Simulation summary

amorphous HfO<sub>2</sub> surface with an OH density of 6.7 nm⁻², reaction [C2H4S2]H* + HfCl4 → [C2H4S2]HfCl3* + HCl at a full inhibitor layer of 1,2-ethanedithiol (bound by ethanedithiol + OH* → C2H5S2* + H2O; 3.3 per nm²), less one molecule per cell,, 1.19 nm² surface unit cell, gas-phase pressure of 10 Pa | transition-state theory on optB88-vdW//r2SCAN+rVV10 (remark: not checked against measurements; one patch of a glass that a learned potential made; with estimated vibrations) | log10 of the site-normalised net rate (s⁻¹) at 150 °C, parallel reactions not considered -0.4 | log10 of the site-normalised net rate (s⁻¹) at 250 °C, parallel reactions not considered 1.6 | log10 of the site-normalised net rate (s⁻¹) at 350 °C, parallel reactions not considered 1.4
bare TiN(100), reaction Ru(EtCp)(NC4H4) → C11H12NRu* + H* (by C-H scission, on the surface's metal atoms; Ru(EtCp)(NC4H4) = (ethylcyclopentadienyl)(pyrrolyl)ruthenium) at a full inhibitor layer of butanethiol (bound by BuSH → C4H9S* + ½ H2; 5.6 per nm²), less one molecule per cell,, 1.78 nm² cell, gas at 10 Pa | transition-state theory on r2SCAN+rVV10 (remark: not checked against measurements; from a constrained structure, not a true saddle; the reference layer relaxed to a lower form; with estimated vibrations) | k<sub>B</sub> T² d ln k/dT for the reaction from the adsorbed state at 250 °C 4.43 eV | log10 of the prefactor of the reaction from the adsorbed state in s⁻¹ at 250 °C 13.1 | log10 k<sub>fwd</sub> (k<sub>fwd</sub> in s⁻¹, adsorbed reactant) at 250 °C -29.6 | log10 of the reactive sticking coefficient at 250 °C -43.2
bare Ru(0001), bis(ethylcyclopentadienyl)ruthenium adsorbed on a full inhibitor layer of benzenethiol (bound by PhSH → C6H5S* + ½ H2; 1.9 per nm²), less one molecule per cell,, 1.57 nm² cell, gas at 10 Pa | transition-state theory on r2SCAN+rVV10 (remark: not checked against measurements; the inhibitors move aside, over an unknown barrier; with estimated vibrations) | log10(equilibrium coverage) of the molecularly adsorbed species at 250 °C, as a fraction of sites and with reactions neglected 0.0
bare (110) face of tungsten, MoOCl4 adsorbed on a full inhibitor layer of butanethiol (bound by BuSH → C4H9S* + ½ H2; 6.1 per nm²), less one molecule per cell,, slab cell with a surface area of 1.48 nm² | rev-vdW-DF2//r2SCAN+rVV10 (remark: not checked against measurements; the reference layer relaxed to a lower form) | molecular ΔE<sub>ads</sub> (negative for binding) -3.41 eV
bare (100) face of copper, reaction Ru(EtCp)2 → C14H17Ru* + H* (by C-H scission; Ru(EtCp)2 = bis(ethylcyclopentadienyl)ruthenium) at a full inhibitor layer of aniline (bound by aniline → C6H6N* + ½ H2; 3.9 per nm²), less one molecule per cell,, slab cell with a surface area of 1.01 nm² | rev-vdW-DF2//r2SCAN+rVV10 (remark: not checked against measurements; the inhibitors move aside, over an unknown barrier) | transition-state level, with the zero of energy at the separated reactants 0.75 eV | TS energy on the inhibited surface relative to that on the uninhibited surface, each at its best site 0.47 eV | reaction energy from the separated reactants to the adsorbed products 0.10 eV
(101) surface of α-cristobalite SiO<sub>2</sub> with 4.9 single Si-OH groups per nm², reaction O-H* + MoCl5 → O-MoCl4* + HCl at a full inhibitor layer of (dimethylamino)trimethylsilane (bound by SiMe3(NMe2) + H* → SiC3H9* + C2H7N; 2.5 per nm²), less one molecule per cell,, slab cell with a surface area of 1.63 nm² | rev-vdW-DF2//r2SCAN+rVV10 (remark: not checked against measurements) | reaction energy from the separated reactants to the adsorbed products -0.31 eV | ΔE<sub>rxn</sub> (separated reactants → separated products) -0.32 eV